Calculated properties

clean Ru(0001), reaction C6H9* + H2 → hexyne + H* at a full inhibitor layer of 3-hexyne (bound by hexyne → C6H9* + ½ H2; 3.2 per nm²), 1.57 nm² supercell by optB88-vdW//r²SCAN+rVV10 (remark: r2SCAN+rVV10 missed its lab check on layers' densities and losses) => adsorbed-product state energy with respect to the isolated reactants -0.83 eV, ΔE, separated reactants → separated products 1.47 eV, gaseous product desorption energy 2.29 eV